crystal	space group	system	functional	remark	result	expt.
Hf2Mn3Ga	R-3m	-	PET-OMat-S (machine-learned potential)	-	formation energy -0.3 eV per atom	-
ordered TaGa0.75Al0.25	Pmm2	+1% [001] uniaxial strain	HSE06 hybrid DFT	-	density of states within about 0.2 eV of the Fermi level 0.199 states/eV per atom; energy relative to the unstrained cell 1.184 meV/atom; uniaxial stress, positive in tension 2.367 GPa	-
ordered HgGe0.5Si0.5P2	I-4	-	r2SCAN meta-GGA	-	electron effective mass 0.09 electron masses	-
CoPd4Ni2Cu	P4mm	biaxially strained by +1% in the (001) plane	HSE06 hybrid DFT	doubtful: it relaxed to a cell whose proportions differ from the given one's by over 8%	theoretical band gap 0.0 eV	-
PbMg5Se4Te2	P3m1	-	EV93	-	theoretical band gap 1.8 eV	-
manganese diselenide (MnSe2)	R-3m	lattice parameters set to MnS2 values	rev-vdW-DF2	-	magnetic moment 0.8 μB per atom	MnSe2 (P-3m1): saturation moment per atom 1.3 μB (monolayer, film, approximate, MBE-grown on GaSe-seeded GaAs)
ordered Sc0.75In0.25N	C2/c	biaxially strained by +3% in the (001) plane	GGA-PBEsol	-	volume 12 Å³ per atom	-
ScMn3Pd12	P4/mmm	-	r2SCAN meta-GGA	-	density of states within about 0.4 eV of the Fermi level 0.710 states/eV per atom; spin polarisation near the Fermi level -15.88 %; largest spin moment on one atom 4.110 μB	-